First-principles data

copper(II) tantalate in P-1 was studied in r2SCAN+rVV10 (remark: not the ground state), where its maximum spin magnetic moment on a single atom equals 0.704 μ_B.
Within HSE, calcium substituting for yttrium (Ca_Y) in orthorhombic lanthanum yttrium oxide (site fraction 1/8) (remark: doubtful: the run may have ended in a false, metastable or unconverged electronic or spin state) is found to have a maximum spin magnetic moment on a single atom of 0.128 μ_B.
A (110)-oriented slab of K2NiO2 (approx. thickness 11 Å, Mn instead of the outermost Ni) was studied in HSE (remark: doubtful: differences from other cells or methods may come from unequal k-meshes, smearings or other settings), where its maximum spin magnetic moment on a single atom equals 3.627 μ_B.
Within r2SCAN+rVV10, the nickel molybdate (110) surface in Cmcm (slab thickness = 4.7 Å) is found to have a maximum spin magnetic moment on a single atom of 1.645 μ_B.
Molybdenum substituting for copper (Mo_Cu) in copper metasilicate in Pmma (site fraction 1/6) was studied in r2SCAN+rVV10 (remark: not the ground state; doubtful: the result may have an error that comes from the set-up or the analysis), where its maximum spin magnetic moment on a single atom equals 1.748 μ_B.
Within r2SCAN+D3(BJ), ZrVI6 in P-31m (remark: not the ground state) is found to have a maximum spin magnetic moment on a single atom of 2.647 μ_B.
the Rb2PuCl6 (10-10) surface in P-3m1 (slab thickness = 6.3 Å) was studied in HLE16, where its maximum spin magnetic moment on a single atom equals 5.029 μ_B.
Within GGA-PBEsol, Mg4Ce2PtCu in Pm is found to have a maximum spin magnetic moment on a single atom of 0.740 μ_B.
Within HSE06+D3(BJ), TiVSn2S8 in P2/m is found to have a maximum spin magnetic moment on a single atom of 1.039 μ_B.
Within GGA-PBEsol, gadolinium aluminate perovskite in Pnma is found to have a maximum spin magnetic moment on a single atom of 6.793 μ_B. Experimentally, GdAlO3 (Pnma) has an ordered moment of 6.1 μB (for Gd, below 0.83 of the Néel temperature, neutron diffraction).
Within r2SCAN+rVV10, CrGaSe3 in Cc is found to have a maximum spin magnetic moment on a single atom of 3.050 μ_B.
Within r²SCAN, titanium substituting for scandium (Ti_Sc) in SrScSb in I4/mmm (site fraction 1/10) (remark: doubtful) is found to have a maximum spin magnetic moment on a single atom of 1.956 μ_B.